crystal  system  theory  remark  result
HfO$_{2}$($\bar{1}$11) (monoclinic, hydroxylated, terminal OH 2.3/nm², bridging OH 2.3/nm²)  band of the skeletal bend at W bonded to five F and two O (mixed with the skeletal bend at Hf bonded to F and six O; one mode per cell) at the reacting site after the step O-H* + WF6 → O-WF5* + HF, cell area 1.3 nm²  rev-vdW-DF2  such values missed their lab check in r2SCAN+rVV10; other bonds also changed, which the equation doesn't show; the product may have lower forms; less sure, as it couples to atoms that were held  harmonic wavenumber 307 cm-1
hexagonal lanthanum sesquioxide  defect pair of a zirconium-on-lanthanum substitution and a hafnium-on-lanthanum substitution (ZrLa–HfLa), charge +1, spin 1/2, about Cs symmetry, nucleus: Hf with 6 O at 2.12 to 2.14 Å, part of the defect, 4.0 Å from the atom with the most spin  DD-PBE0 on HSE06 geometries  this charge is never the stable one  site spin magnetisation (Voronoi-cell integration) 0.005 electrons
amorphous SiO$_{2}$ with a surface OH density of 4.1 nm⁻²  reaction O-H* + O-P(NMe2)2* → (O)2P(NMe2)* + HNMe2 (later ligand exchange; following O-H* + P(NMe2)3 → O-P(NMe2)2* + HNMe2; the grafted P is bonded to one O of the surface), 1.45 nm² supercell  HSE06-D3(BJ)//r²SCAN+rVV10  not checked against measurements; one patch of a glass that a learned potential made  energy of the separated products relative to the initial state 0.48 eV; surface reaction energy before desorption of the gaseous product -0.40 eV; E$_{des}$ of the gas-phase product 0.88 eV
Σ3 (112)[1$\bar{1}$0] symmetric tilt grain-boundary diffusion of the substitutional W–vacancy pair, vacancy on Rh sites, in CsCl-type RhAl  -  RPBE  not checked against measurements  migration barrier E$_{m}$, [1$\bar{1}$0] direction 3.30 eV